{"formula": "the gas-phase dissociation V(NH2)⁻ → V + NH2⁻", "xc": "ωB97M-V//ωB97X-D3(BJ)", "remark": "not checked against measurements; a ground state's spin is unsure", "dissociation energy at 0 K [eV]": 3.27}
{"formula": "self-trapped holes (a peroxide at charge +2) in amorphous In-Ga-Zn oxide (In:Ga:Zn = 5:1:6)", "case": "mean over sites at the top of the valence band", "xc": "r²SCAN", "remark": "a learned potential made the glass; not checked against measurements, and a related check on crystals missed", "transition level below conduction band (+2/0) [eV]": 1.26, "transition level above valence band (+2/0) [eV]": -0.18}
{"formula": "diamond (carbon)", "case": "substitutional Al (Al_C), net spin 2 μB at charge +1 and 1 μB at charge 0", "xc": "HISS", "remark": "the carrier changes its orbital on the way; such barriers missed their lab check, and real ones can be far lower", "Marcus capture barrier (hole capture at charge 0) [eV]": 0.01}
{"formula": "α-alumina", "case": "Al vacancy defect (Vac_Al), charge +3, spin 2, about C1 symmetry, nucleus: O with 4 Al at 1.88 to 2.03 Å, 2.47 Å from the atom with the most spin", "xc": "HSE06", "remark": "a lower, rearranged state exists; the state is in doubt; the ground state is unsure", "net p spin on the atom (in its PAW sphere) [electrons]": 0.145}
{"formula": "(2 3 1) fault in CsCl-type RuAl whose displacement vector moved from the antiphase value 1/2[1 -1 1] to roughly [0.61 -0.59 0.55]", "xc": "r2SCAN + Landauer transport", "remark": "this method missed its lab check on pure metals' clean boundaries; it slid to another displacement vector as it relaxed", "specific resistance [fΩ m²]": 1.45, "mean electron reflection probability [%]": 66.5, "Landauer conductance per area [×10¹⁵ S/m²]": 0.4587}
{"formula": "the asymmetric 88° grain boundary (-3 -4 1)/(1 2 -1) in FeB-type TiSi", "xc": "LAK + Landauer transport", "remark": "the same calculation in r2SCAN missed its lab check on pure metals' clean boundaries; a form of nearly equal energy has another resistance; may not be converged", "specific resistance [fΩ m²]": 6.05, "mean electron reflection probability (incident from the (-3 -4 1) grain) [%]": 59.1, "mean electron reflection probability (incident from the (1 2 -1) grain) [%]": 59.3, "Landauer conductance per area [×10¹⁵ S/m²]": 0.09788}
{"formula": "individual cobalt atom adsorbed on the (110) surface of tantalum under an equibiaxial compressive strain of 1.5%", "xc": "transition-state theory on RPBE with r2SCAN+rVV10's prefactor", "remark": "not checked against measurements; functionals disagree on its spin", "rate per path of hopping in the easiest direction (25 °C) [s⁻¹]": 10000, "rate per path of hopping in the easiest direction (100 °C) [s⁻¹]": 490000, "rate per path of hopping in the easiest direction (250 °C) [s⁻¹]": 4.1e+07, "rate per path of hopping in the easiest direction (400 °C) [s⁻¹]": 4.7e+08}
{"formula": "indium arsenide", "case": "substitutional H on the As site (H_As), charge +2, H relaxed off the site, like an interstitial beside a vacancy, no free-carrier scattering", "xc": "HSE06 (partly with r2SCAN force constants) + T-matrix and Boltzmann transport", "remark": "the same calculation in r2SCAN missed its lab check on dopants that give free carriers; the defect's scattering is probably a little low", "threshold defect concentration (lowering the lattice thermal conductivity at 300 K by 10%) [cm⁻³]": 1.9e+18, "threshold defect concentration (lowering the lattice thermal conductivity at 300 K by 50%) [cm⁻³]": 3.4e+19}
{"formula": "Cu2Al3", "sg": "P-3m1", "case": "0.2 at.% excess Cu", "xc": "r2SCAN + dilute-defect thermodynamics", "remark": "this method missed its lab check on diffusion in compounds", "effective activation energy at 300 °C of diffusion by the Al vacancy, formation plus migration (in the basal plane) [eV]": 1.22, "effective activation energy at 300 °C of diffusion by the Al interstitial, formation plus migration (in the basal plane) [eV]": 2.17, "effective activation energy at 300 °C of diffusion by the Cu interstitial, formation plus migration (in the basal plane) [eV]": 1.62}
{"formula": "clean Si(001)-2×1, with one Sn atom in the nearest like top site that isn't bonded to the site", "case": "reaction SiH3CH3(g) → SiH2CH3* + H* (dissociative adsorption) at the two atoms of one dimer (bare Si and bare Si), 2.36 nm² cell", "xc": "rev-vdW-DF2//r2SCAN+rVV10", "remark": "r2SCAN+rVV10 missed its lab check on barriers", "activation barrier (from the adsorbed state) [eV]": 0.44, "transition-state energy (relative to the separated reactants) [eV]": -0.14, "reverse barrier [eV]": 1.93}
{"formula": "Cs", "sg": "P63/mmc", "case": "r2SCAN structure", "xc": "r2SCAN with spin–orbit coupling + Boltzmann transport with a constant mean free path", "remark": "the same calculation in r2SCAN missed its lab check", "ordinary weak-field Hall coefficient at 295 K (negative if electron-like) (field along a) [×10⁻¹⁰ m³/C]": -7.49, "ordinary weak-field Hall coefficient at 295 K (negative if electron-like) (field along c) [×10⁻¹⁰ m³/C]": -6.81, "ordinary weak-field Hall coefficient at 295 K (negative if electron-like) (averaged over directions) [×10⁻¹⁰ m³/C]": -7.26}
{"formula": "Mo(110) (clean surface)", "case": "reaction MoCl5 → MoCl4* + Cl* at a full inhibitor layer of trimethoxy(phenyl)silane (bound by SiPh(OMe)3 → SiC9H13O3* + ½ H2; 1.3 per nm²), 1.54 nm² cell, gas at 10 Pa", "xc": "transition-state theory on optB88-vdW//r2SCAN+rVV10", "remark": "not checked against measurements; an upper limit; with estimated vibrations", "log10 of the reaction probability per collision (400 °C)": 0.0}